crystal	system	method	remark	shift of the electron barrier (positive if the effective work function rises) [eV]
Al_N substitutional defect in the TiN(001)/m-HfO<sub>2</sub>(010)/TiN(001) heterostructure with 7.5 O/nm² in excess	in the interfacial atomic layer of the electrode at interface 1, 5 Ti nearest neighbours, areal density 9.4×10¹³ cm⁻²	DFT-PBEsol	one site in one model; the defect moves or rebonds away from this site; includes another atom's leaving its site; includes a wider rearrangement of the stack; only its sign was checked against measurements	-0.24